Computed values

trigonal Ti6Ga2N(10-10) surface (P-3m1, trigonal) by r2SCAN meta-GGA => surface energy σ 1.9 J/m^2
orthorhombic TiW2Re(103) surface (Immm, orthorhombic) by r2SCAN meta-GGA => surface energy σ 3.6 J/m^2
hexagonal Laves phase MoBe2(0001) surface by r2SCAN+rVV10 => surface energy σ 3.2 J/m^2
triclinic CsAs2Te4(100) surface (P1, triclinic) by r2SCAN+rVV10 => surface energy σ 0.2 J/m^2